Computed values

Calculations on IrCsTe2 (P-3m1) with DFT (r2SCAN) yield a mass density of 7.718 g/cm3, a mean nearest-neighbor separation of 2.977 Å, a cell parameter a of 4.141 Å, a c-axis lattice parameter of 8.406 Å and an average distance from the Te site to its 3 nearest neighbors of 2.709 Å. Experiment gives V (Im-3m) a density of 6100 kg/m³, or 6.1 g/cm³ (at STP). Calculations on V (Fd-3m) with DFT (r2SCAN) yield a mass density of 6.220 g/cm3, a mean nearest-neighbor separation of 2.574 Å, a cell parameter a of 6.885 Å and an average distance from the V site to its first coordination shell of 2.692 Å.